titanium-doped α-Ga2O3, R-3c, with Ti substituting for 1.56% of the Ga atoms (6.5×10²⁰ /cm³), periodic array of neutral dopants, undoped r2SCAN lattice, site symmetry 1, no SOC by LAK on r²SCAN geometries (remark: not checked against measurements; another form is close in energy, and other methods may prefer it) → average position of the lowest minority-spin Ti d state in the conduction band above E_VBM 5.58 eV, Ed,min − EV for the lowest minority-spin Ti d level in the conduction band 5.53 eV, top of the lowest Ti d level for minority spin inside the conduction band, VBM-referenced 5.64 eV, filling of the lowest minority-spin Ti d level in the conduction band 0.0 %, Ti weight of the lowest minority-spin Ti d level in the conduction band 83 %